Calculated properties

bare (-111) surface of monoclinic HfO2, surface Hf atom (bonded to 6 O and H; 1.4 Å below the adsorbate-free surface's top heavy atom) beside intact adsorbed SiH3(NiPr2), adsorption density 0.76 nm⁻² by HSE06 ΔSCF on r2SCAN+rVV10 geometries (remark: its lab check passed, but had no case like this; its calibration, in a metal, may not carry over; at best metastable, as a reacted form is lower; less sure for a transition metal in a compound) -> Hf 4f7/2 BE (vs. E_vac of the adsorbate-free surface, one-point calibration to experiment) 21.55 eV